DFT results

1. CaAgGa4 (110) [C2/m], 10.2 Å slab: r2SCAN+D3(BJ)-ATM (remark: doubtful: the cells may differ in a second way, such as a distortion that only some of them made, so their differences needn't come from the stated change) mean density of states in a window of roughly ±0.2 eV centred on E_F 0.371 states/eV per atom
2. MnPtAl (11-20) [P6_3/mmc], 6.4 Å slab: PBEsol mean density of states in a window of roughly ±0.2 eV centred on E_F 0.781 states/eV per atom, spin polarisation of the electronic states near the Fermi level -49.47 %, max. atomic spin moment m_s 3.566 μB
3. W7Cr6 [R-3m], (10-11) surface, 12.4 Å film: LDA mean density of states in a window of roughly ±0.2 eV centred on E_F 1.044 states/eV per atom
4. La3Te2S [P-3m1], (11-20) surface, 8.6 Å film: PBEsol mean density of states in a window of roughly ±0.2 eV centred on E_F 0.693 states/eV per atom
5. Ni3Ge4 [C2/m], (001) surface, 4.7 Å film: PBEsol mean density of states in a window of roughly ±0.2 eV centred on E_F 0.661 states/eV per atom
6. Pd8AuSn2 (100) [C2/m], 13.3 Å slab: LDA mean density of states in a window of roughly ±0.2 eV centred on E_F 0.522 states/eV per atom
7. Mn5Fe2Ni3 (110) [P4/mmm], 8.0 Å slab: PBEsol (remark: doubtful) mean density of states in a window of roughly ±0.2 eV centred on E_F 0.879 states/eV per atom, spin polarisation of the electronic states near the Fermi level 9.80 %, max. atomic spin moment m_s 3.692 μB
8. ScHfRhCo [F-43m], (110) surface, 8.9 Å film: PBEsol mean density of states in a window of roughly ±0.2 eV centred on E_F 0.651 states/eV per atom, max. atomic spin moment m_s 0.000 μB
9. Sc4GaAlN2 [P-6m2], (11-20) surface, 6.4 Å film: r2SCAN (remark: doubtful) mean density of states in a window of roughly ±0.2 eV centred on E_F 0.680 states/eV per atom
10. HfTiMoNi (110) [F-43m], 8.8 Å slab: r2SCAN mean density of states in a window of roughly ±0.2 eV centred on E_F 0.792 states/eV per atom
11. La4Cu2O [I4/mmm]: HISS mean density of states in a window of roughly ±0.2 eV centred on E_F 0.729 states/eV per atom
12. TiMoAlC (11-20) [P6_3mc], 7.5 Å slab: v2-sregTM mean density of states in a window of roughly ±0.2 eV centred on E_F 0.584 states/eV per atom